Formula, Space group, Method, Result
barium diselenide, C2/c, DFT-r2SCAN, valence band edge slope dE_v/dT at 300 K with fixed lattice parameters 0.46 meV/K; zero-point shift ΔE_VBM without lattice expansion 60 meV; phonon-induced shift of the valence band top at T = 300 K in a fixed cell 166 meV
Ti3O3N2, Cmcm, DFT-r2SCAN, valence band edge slope dE_v/dT at 300 K with fixed lattice parameters -0.01 meV/K; zero-point shift ΔE_VBM without lattice expansion 114 meV; phonon-induced shift of the valence band top at T = 300 K in a fixed cell 105 meV
Ag2In2TeSe3, C2, DFT-r2SCAN, temperature derivative of the conduction band minimum energy at 300 K without thermal expansion -0.03 meV/K; ZPR_c at fixed lattice constants -12 meV; conduction band edge shift at 300 K (fixed lattice) -17 meV
InSbS3, Pnma, DFT-r2SCAN, temperature derivative of the conduction band minimum energy at 300 K without thermal expansion -0.33 meV/K; ZPR_c at fixed lattice constants -67 meV; conduction band edge shift at 300 K (fixed lattice) -138 meV
B20 ruthenium monosilicide, -, DFT-r2SCAN, valence band edge slope dE_v/dT at 300 K with fixed lattice parameters 0.02 meV/K; zero-point shift ΔE_VBM without lattice expansion 12 meV; phonon-induced shift of the valence band top at T = 300 K in a fixed cell 16 meV
AgCu2PS4, Pmn21, DFT-r2SCAN, valence band edge slope dE_v/dT at 300 K with fixed lattice parameters -0.02 meV/K; zero-point shift ΔE_VBM without lattice expansion 19 meV; phonon-induced shift of the valence band top at T = 300 K in a fixed cell 10 meV
CsMgAs, P4/nmm, DFT-r2SCAN, temperature derivative of the conduction band minimum energy at 300 K without thermal expansion -0.03 meV/K; ZPR_c at fixed lattice constants -23 meV; conduction band edge shift at 300 K (fixed lattice) -26 meV
Na3AlP2, Ibam, DFT-r2SCAN, valence band edge slope dE_v/dT at 300 K with fixed lattice parameters 0.33 meV/K; zero-point shift ΔE_VBM without lattice expansion 104 meV; phonon-induced shift of the valence band top at T = 300 K in a fixed cell 170 meV
CuInTeS, Cc, DFT-r2SCAN, valence band edge slope dE_v/dT at 300 K with fixed lattice parameters 0.01 meV/K; zero-point shift ΔE_VBM without lattice expansion 11 meV; phonon-induced shift of the valence band top at T = 300 K in a fixed cell 10 meV
chalcopyrite CuBSe2, I-42d, DFT-r2SCAN, valence band edge slope dE_v/dT at 300 K with fixed lattice parameters -0.06 meV/K; zero-point shift ΔE_VBM without lattice expansion 7 meV; phonon-induced shift of the valence band top at T = 300 K in a fixed cell -10 meV
Ag2InAlTe4, I-4, DFT-r2SCAN, valence band edge slope dE_v/dT at 300 K with fixed lattice parameters 0.00 meV/K; zero-point shift ΔE_VBM without lattice expansion 13 meV; phonon-induced shift of the valence band top at T = 300 K in a fixed cell 7 meV
strontium titanate, P21/m, DFT-r2SCAN, temperature derivative of the conduction band minimum energy at 300 K without thermal expansion -0.57 meV/K; ZPR_c at fixed lattice constants -460 meV; conduction band edge shift at 300 K (fixed lattice) -545 meV
YOF, P21/c, DFT-r2SCAN, temperature derivative of the conduction band minimum energy at 300 K without thermal expansion -0.55 meV/K; ZPR_c at fixed lattice constants -226 meV; conduction band edge shift at 300 K (fixed lattice) -319 meV
Ge4Se3S, P-1, DFT-r2SCAN, valence band edge slope dE_v/dT at 300 K with fixed lattice parameters 0.07 meV/K; zero-point shift ΔE_VBM without lattice expansion 25 meV; phonon-induced shift of the valence band top at T = 300 K in a fixed cell 35 meV
RhSbSe, P213, DFT-r2SCAN, temperature derivative of the conduction band minimum energy at 300 K without thermal expansion -0.13 meV/K; ZPR_c at fixed lattice constants -21 meV; conduction band edge shift at 300 K (fixed lattice) -49 meV
InGa3N4, Cm, DFT-r2SCAN, valence band edge slope dE_v/dT at 300 K with fixed lattice parameters 0.15 meV/K; zero-point shift ΔE_VBM without lattice expansion 93 meV; phonon-induced shift of the valence band top at T = 300 K in a fixed cell 118 meV
beta-strontium cyanamide, -, DFT-r2SCAN, temperature derivative of the conduction band minimum energy at 300 K without thermal expansion -0.33 meV/K; ZPR_c at fixed lattice constants -185 meV; conduction band edge shift at 300 K (fixed lattice) -238 meV
CdZn3Se4, P-43m, DFT-r2SCAN, temperature derivative of the conduction band minimum energy at 300 K without thermal expansion -0.14 meV/K; ZPR_c at fixed lattice constants -22 meV; conduction band edge shift at 300 K (fixed lattice) -54 meV
Al5C3N, P63/mmc, DFT-r2SCAN, temperature derivative of the conduction band minimum energy at 300 K without thermal expansion -0.21 meV/K; ZPR_c at fixed lattice constants -122 meV; conduction band edge shift at 300 K (fixed lattice) -153 meV
zinc-blende BeSe, F-43m, DFT-r2SCAN, temperature derivative of the conduction band minimum energy at 300 K without thermal expansion -0.14 meV/K; ZPR_c at fixed lattice constants -78 meV; conduction band edge shift at 300 K (fixed lattice) -99 meV
stannite Cu2ZnSiTe4, I-42m, DFT-r2SCAN, valence band edge slope dE_v/dT at 300 K with fixed lattice parameters -0.02 meV/K; zero-point shift ΔE_VBM without lattice expansion 4 meV; phonon-induced shift of the valence band top at T = 300 K in a fixed cell -3 meV
monoclinic InSe, C2/m, DFT-r2SCAN, temperature derivative of the conduction band minimum energy at 300 K without thermal expansion -0.37 meV/K; ZPR_c at fixed lattice constants -36 meV; conduction band edge shift at 300 K (fixed lattice) -126 meV
GaAl2As3, Cc, DFT-r2SCAN, temperature derivative of the conduction band minimum energy at 300 K without thermal expansion -0.19 meV/K; ZPR_c at fixed lattice constants -35 meV; conduction band edge shift at 300 K (fixed lattice) -75 meV
hafnium triselenide, P21/m, DFT-r2SCAN, temperature derivative of the conduction band minimum energy at 300 K without thermal expansion -0.15 meV/K; ZPR_c at fixed lattice constants -49 meV; conduction band edge shift at 300 K (fixed lattice) -70 meV
digallium pentatelluride, I4/m, DFT-r2SCAN, valence band edge slope dE_v/dT at 300 K with fixed lattice parameters 0.22 meV/K; zero-point shift ΔE_VBM without lattice expansion 23 meV; phonon-induced shift of the valence band top at T = 300 K in a fixed cell 76 meV
CuPt-ordered GaAlAs2, R3m, DFT-r2SCAN, temperature derivative of the conduction band minimum energy at 300 K without thermal expansion -0.14 meV/K; ZPR_c at fixed lattice constants -19 meV; conduction band edge shift at 300 K (fixed lattice) -51 meV
AuGeAs, C2, DFT-r2SCAN, temperature derivative of the conduction band minimum energy at 300 K without thermal expansion -0.14 meV/K; ZPR_c at fixed lattice constants -11 meV; conduction band edge shift at 300 K (fixed lattice) -44 meV
beta-PbO, Pbcm, DFT-r2SCAN, valence band edge slope dE_v/dT at 300 K with fixed lattice parameters 0.39 meV/K; zero-point shift ΔE_VBM without lattice expansion 204 meV; phonon-induced shift of the valence band top at T = 300 K in a fixed cell 281 meV
alpha-alumina, R-3c, DFT-r2SCAN, temperature derivative of the conduction band minimum energy at 300 K without thermal expansion -0.26 meV/K; ZPR_c at fixed lattice constants -282 meV; conduction band edge shift at 300 K (fixed lattice) -314 meV
GaAl7O12, R-3, DFT-r2SCAN, valence band edge slope dE_v/dT at 300 K with fixed lattice parameters 0.29 meV/K; zero-point shift ΔE_VBM without lattice expansion 428 meV; phonon-induced shift of the valence band top at T = 300 K in a fixed cell 464 meV
IrSiS, P21/c, DFT-r2SCAN, temperature derivative of the conduction band minimum energy at 300 K without thermal expansion -0.26 meV/K; ZPR_c at fixed lattice constants -52 meV; conduction band edge shift at 300 K (fixed lattice) -101 meV
anhydrite (calcium sulfate), Cmcm, DFT-r2SCAN, valence band edge slope dE_v/dT at 300 K with fixed lattice parameters 0.63 meV/K; zero-point shift ΔE_VBM without lattice expansion 428 meV; phonon-induced shift of the valence band top at T = 300 K in a fixed cell 534 meV